DFT results

## AsNbO4 in P-1
r2SCAN+D3(BJ) results
ΔE_f: -2.18 eV atom⁻¹

## Cd₂Hg₂S₃Se in Pm
r2SCAN results
ΔE_f: -0.49 eV atom⁻¹

## KHgSe in C2/m
LDA results
remark: doubtful: it includes the strain energy of another functional's geometry
ΔE_f: -0.71 eV atom⁻¹

## Mg₅Rh₆Cu in Immm
WC results
remark: doubtful: it includes the strain energy of another functional's geometry
ΔE_f: -0.31 eV atom⁻¹

## TaRhNi4 in F-43m
r2SCAN results
ΔE_f: -0.28 eV atom⁻¹

## TiTe in P4/nmm, ultrathin sheet, 1 layer
LDA results
remark: doubtful: it includes the strain energy of another functional's geometry
ΔE_f: -0.66 eV atom⁻¹

## Cd₂Al₈Sb₂AsP₅Se₂ in Pm
PET-OMAD-S (machine-learned potential) results
ΔE_f: -0.43 eV atom⁻¹

## Sc₂PtPd in Fm3̄m
r2SCAN results
ΔE_f: -1.15 eV atom⁻¹

## Ga₄AlBN₄Bi₂ in Cm
r2SCAN results
ΔE_f: -0.02 eV atom⁻¹

## ordered NiSe₀.₅S₁.₅ in P3̄m1
r2SCAN results
remark: doubtful: it includes the strain energy of another functional's geometry
ΔE_f: -0.34 eV atom⁻¹

## LaPdIn₄ in Cmcm
r2SCAN+rVV10 results
ΔE_f: -0.64 eV atom⁻¹

## CaNiGe in P4/nmm
PBEsol results
ΔE_f: -0.58 eV atom⁻¹

## WAlO₄ in I4₁/a
rSCAN results
remark: doubtful: it includes the strain energy of another functional's geometry
ΔE_f: -2.61 eV atom⁻¹

## CsPbInCl₆ in P312
HSE06 results
ΔE_f: -1.48 eV atom⁻¹

## BaSr₅N₃H₃ in P31m
HSE06 results
ΔE_f: -0.56 eV atom⁻¹

## Ti₂Ge in I4/mcm
LDA results
remark: doubtful: it includes the strain energy of another functional's geometry
ΔE_f: -0.61 eV atom⁻¹

## LiO in Pnma
r2SCAN results
ΔE_f: -1.51 eV atom⁻¹
experimental value: Li2O2 (P63/mmc): formation enthalpy = -634.3 kJ/mol (298 K)

## Ta₃VB₄ in Cm
r2SCAN results
ΔE_f: -0.84 eV atom⁻¹

## Ti₂TaSb in P4/mmm
r2SCAN results
ΔE_f: -0.36 eV atom⁻¹

## IrAu₈ in I4/mmm
HSE06 results
remark: doubtful: it includes the strain energy of another functional's geometry
ΔE_f: 0.18 eV atom⁻¹

## Nb₅S₄ in I4/m
PBEsol results
ΔE_f: -1.02 eV atom⁻¹

## Ti₃Ir₂CuGaAl₂ in Amm2
HSE06 results
remark: doubtful: it includes the strain energy of another functional's geometry
ΔE_f: -0.79 eV atom⁻¹

## Sc4Li2Al3Ga in Amm2
r2SCAN results
ΔE_f: -0.33 eV atom⁻¹

## CsRbCd₂SbAs in Imm2
r2SCAN results
ΔE_f: -0.52 eV atom⁻¹

## Ta₂MoW₂CrN₆ in C2/m
MS-B86bl results
remark: doubtful: it includes the strain energy of another functional's geometry
ΔE_f: -0.35 eV atom⁻¹

## TiV7O16 in P1
WC results
remark: doubtful: it includes the strain energy of another functional's geometry
ΔE_f: -2.59 eV atom⁻¹

## Sr2Ag2ZrSe4S in Cm
r2SCAN results
ΔE_f: -1.46 eV atom⁻¹

## Cs₃RbBr₄F₄ in Amm2
r2SCAN+D4 results
ΔE_f: -2.06 eV atom⁻¹

## L21 Rh₂CuSn
PBEsol results
ΔE_f: -0.36 eV atom⁻¹

## CaCu₂Ge in P6₃/mmc
HSE06 results
remark: doubtful: it includes the strain energy of another functional's geometry
ΔE_f: -0.30 eV atom⁻¹

## HgZn3Se2Te2 in R3m
vdW-DF3-opt1 results
remark: doubtful: it includes the strain energy of another functional's geometry
ΔE_f: -0.37 eV atom⁻¹

## La₂Pd₅Pt₇Sb₂ in Fmm2
PBEsol results
ΔE_f: -0.54 eV atom⁻¹